Calculated properties

Within HSE, the (101) facet of alpha-Ba2O7P2 (Ba-terminated, with BaO2 and PO3 beneath, from the bulk band edges) is found to have a conduction band minimum below the vacuum level of -1.82 eV.